With linear response in r2SCAN, we obtain for Hf4PdAg (P4/mmm, No. 123) an electron-phonon mass enhancement parameter λ at the r2SCAN level of 0.55. Calculations on thorium hexaboride (ThB6) (Pm-3m, No. 221) with linear response in r2SCAN yield an electron-phonon mass enhancement parameter λ at the r2SCAN level of 0.35. Calculations on Zr3TaC2N2 (R-3m, No. 166) with linear response in r2SCAN yield an electron-phonon mass enhancement parameter λ at the r2SCAN level of 0.70. With linear response in r2SCAN, we obtain for Y6N5F (C2/m, No. 12) an electron-phonon mass enhancement parameter λ at the r2SCAN level of 0.32. Calculations on Cu5As (Cmmm, No. 65) with linear response in r2SCAN yield an electron-phonon mass enhancement parameter λ at the r2SCAN level of 0.35. With linear response in r2SCAN, we obtain for HfTi4N4 (C2/m, No. 12) an electron-phonon mass enhancement parameter λ at the r2SCAN level of 0.71. With linear response in r2SCAN, we obtain for Ti3Ga2N (P4132, No. 213) an electron-phonon mass enhancement parameter λ at the r2SCAN level of 0.40. With linear response in r2SCAN, we obtain for Tm3Os (Pnma, No. 62) an electron-phonon mass enhancement parameter λ at the r2SCAN level of 0.40.